Computed values

compound  symmetry  case  theory  result
KSbN2  Fd-3m  -  HSE06+BSE  median of the optical transition energies 4.897 eV
Ge₃Se₃SnTe  Amm2, orthorhombic  -  mBJ  median of the optical transition energies 1.991 eV
Li₈O₁₆Se₃W  P2, monoclinic  -  mBJ  median of the optical transition energies 11.34 eV
chalcopyrite As₂MgSi  I4̄2d, tetragonal  -  DFT (r2SCAN)  median of the optical transition energies 4.536 eV
Ca₂GeSe₄  Cmmm, orthorhombic  on the lattice of Ca2SnSe4  DFT (r2SCAN)  median of the optical transition energies 4.226 eV
CuAu-ordered CuInS₂  P4̄m2, tetragonal  -  LAK  median of the optical transition energies 5.029 eV
N₂TeZr₂  Immm, orthorhombic  -  AM05  median of the optical transition energies 3.692 eV
BiNbO4  Cmcm  on the lattice of BiVO4  DFT (PBEsol)  median of the optical transition energies 6.812 eV
AuCl3  P21/c  +0.75% biaxial strain in the (001) plane  rev-vdW-DF2  median of the optical transition energies 3.839 eV; energy relative to the unstrained structure -0.006 meV per atom; half-trace of the in-plane stress tensor (compression negative) 0.107 GPa
AlClS  R3m, rhombohedral  +1.6% uniaxial strain along [11-20], other dimensions held  rev-vdW-DF2  median of the optical transition energies 7.551 eV; energy relative to the unstrained structure 1.485 meV per atom; σ (uniaxial, tension positive) 1.388 GPa
CsMgBiCl6  P312  at 3 GPa  DFT (r2SCAN)  median of the optical transition energies 9.214 eV
AlGaIn₂N₄  Amm2, orthorhombic  +1% uniaxial strain along [100], other dimensions held  HSE06+BSE  median of the optical transition energies 6.076 eV